Computed values

Calculations on a (110)-oriented Ta surface (Im-3m) (7.0 Å film) with DFT-LDA yield a DOS within ~0.2 eV of E_F of 1.290 states/eV per atom.

Calculations on Al4GeO8 (C2/m) with LAK (remark: doubtful: it includes the strain energy of another functional's geometry) yield an E_f of -3.00 eV per atom.

Calculations on a (11-20)-oriented InAlN2 surface (P3m1) (8.3 Å film) with PET-OMAD-S (machine-learned potential) yield a surface formation energy of 1.45 J/m².

With RPBE, we obtain for Ba2Pb2ZrNb3O12 (I4mm) (remark: doubtful: it includes the strain energy of another functional's geometry) a BaPbNb2O6–BaPbZr2O6 mixing energy (P4/mmm endmembers as reference) of 11.48 meV/atom.

With optB88-vdW, we obtain for a neutral S vacancy (site 5 of 6) in WMo3S6Se2 (Cm) (24-atom cell, from the pure elements) a formation enthalpy of 3.32 eV.

Calculations on a (11-20)-oriented WC-type TaN surface (8.8 Å film) with PW91 yield a vacuum work function of 4.05 eV. When TaN (phase not stated) is measured, the work function is 4.3 eV (film, approximate, gate metal).

Calculations on a neutral H interstitial (H_i) in Si2GeO6 (C2) (36-atom cell) with PBE0@PBE yield a calculated largest energy gap near the Fermi level of 3.338 eV, a calculated energy gap between occupied and unoccupied states of 2.616 eV, a total magnetic moment per cell of 1 Bohr magnetons and a max. atomic spin moment m_s of 0.239 Bohr magnetons.

Calculations on a (100)-oriented Cs2S3 surface (Cmc21) (7.6 Å film) with DFT (PBEsol) yield an EA of 2.57 eV.

Calculations on SrCuZnGe2 (I-4m2) with PET-OMat-S (machine-learned potential) yield an atomic volume of 19.7 Å^3/atom.

Calculations on a (11-20)-oriented AlB2-type MgB2 surface (7.7 Å film) with PBE+D3(BJ) yield a vacuum work function of 4.47 eV.

With DFT (PBE), we obtain for a (100)-oriented Al3NAs2 surface (I-4m2) (3.8 Å film) an EA of 3.90 eV.

With SCAN, we obtain for 2H-SiC (P63mc) a calculated largest energy gap near the Fermi level of 2.667 eV and a calculated energy gap between occupied and unoccupied states of 2.667 eV. Measurements on it find a band gap of 3.2 eV (2H).

Calculations on a thin (11-20)-oriented layer of AgCd (about 8 Å thick) with DFT (PBE) (remark: doubtful) yield a DOS within ~0.2 eV of E_F of 0.430 states/eV per atom.

Calculations on D019 Mg3Cd with WC (remark: doubtful: it includes the strain energy of another functional's geometry) yield an E_f of -0.09 eV per atom. Experimentally, it has a formation enthalpy of -22.6 kJ/mol for Mg3Cd (298 K).

Calculations on Sc3B5As8 (Pm) with PBE+rVV10L yield a DOS within ~0.4 eV of E_F of 0.273 states/eV per atom.

Calculations on Cd substituting for Al (Cd_Al) in A15 V3Al (1 in 8) with DFT (PBEsol) (remark: doubtful) yield a total magnetic moment per cell of 0.001 Bohr magnetons.